* C14 Be$_{2}$V (P6$_{3}$/mmc): BEEF-vdW volumetric mass density 3.93 g/cc, N(E$_{F}$) 0.59 per eV per atom [experimental value: density 3.834 g/cm³ (X-ray density)]
* CsAuBrCl2 (I4/mmm): DFT (r2SCAN) volumetric mass density 4.94 g/cc, energy relative to competing phases 13 meV per atom, cohesion energy 2.79 eV/atom
* Gd$_{3}$NaN$_{2}$F$_{4}$ (C2/m): DFT (PBE) volumetric mass density 6.69 g/cc, cohesion energy 5.43 eV/atom
* VCrFeO$_{7}$ (C2/m): r2SCAN+U volumetric mass density 3.12 g/cc, energy relative to competing phases 24 meV per atom
* IrSc$_{2}$O$_{6}$ (P312): DFT (r2SCAN) volumetric mass density 6.03 g/cc, cohesion energy 5.97 eV/atom
* AgO (Fm-3m): DFT (PBE) volumetric mass density 8.07 g/cc, energy relative to competing phases 159 meV per atom, cohesion energy 2.76 eV/atom, N(E$_{F}$) 0.70 per eV per atom [experimental value: AgO (P21/c): density 7.48 g/cm³]
* BiUO4 (R-3m): DFT (r2SCAN) volumetric mass density 10.38 g/cc, energy relative to competing phases -9 meV per atom, cohesion energy 5.80 eV/atom
* V$_{5}$Cr$_{2}$O$_{8}$ (C2/m): r2SCAN+U volumetric mass density 5.19 g/cc, energy relative to competing phases 33 meV per atom
* tetragonal CoBiO$_{3}$ (P4mm): DFT (r2SCAN) volumetric mass density 8.00 g/cc, energy relative to competing phases 45 meV per atom, cohesion energy 4.37 eV/atom
* RhF6 (Im-3m): DFT (r2SCAN) volumetric mass density 2.78 g/cc, energy relative to competing phases 21 meV per atom, cohesion energy 2.93 eV/atom [experimental value: density 3.1 g/cm³ (cubic, 298 K)]
* MnKAs (P4/nmm): r2SCAN+rVV10 volumetric mass density 3.86 g/cc, energy relative to competing phases -152 meV per atom, cohesion energy 3.17 eV/atom
* WCrF$_{6}$ (R$\bar{3}$): DFT (r2SCAN) volumetric mass density 5.73 g/cc, energy relative to competing phases 146 meV per atom, cohesion energy 4.76 eV/atom